Computed values

When the reaction [C4H9S]* + InMe3 → Me* + [C4H9S]InMe2 (InMe3 = trimethylindium) at a full inhibitor layer of butanethiol (bound by BuSH + OH* → C4H9S* + H2O; 3.3 per nm²) on a-HfO2 (6.7 OH/nm²) (supercell area of 1.19 nm²) is calculated with optB88-vdW//r²SCAN+rVV10 (remark: not checked against measurements; from a constrained structure, not a true saddle; one patch of a glass that a learned potential made; the products lie above the transition state), the ETS − E(separated reactants) is -0.11 eV.